{"compound": "Hg2SSe", "space_group": "R3m, no. 160", "method": "DFT-LDA", "lowest zone-center optical phonon frequency (negative if imaginary) [1/cm]": 13.45}
{"compound": "mercury selenide", "space_group": "P3_221, no. 154", "method": "PET-OMat-S (machine-learned potential)", "lowest zone-center optical phonon frequency (negative if imaginary) [1/cm]": 28.59}
{"compound": "lutetium scandate", "space_group": "R3m, no. 160", "method": "MACE-MPA-0 (machine-learned potential)", "lowest zone-center optical phonon frequency (negative if imaginary) [1/cm]": 110.3}
{"compound": "Ni7Fe", "space_group": "Cmmm, no. 65", "method": "EAM (force field)", "lowest zone-center optical phonon frequency (negative if imaginary) [1/cm]": 124.6}